We ran LAK on Bi2Li9Sb (Immm) (remark: doubtful: it includes the strain energy of another functional's geometry) and found that its enthalpy of mixing ΔH_mix from the Fm-3m end members Li3Sb and Li3Bi is 1.985 meV/atom.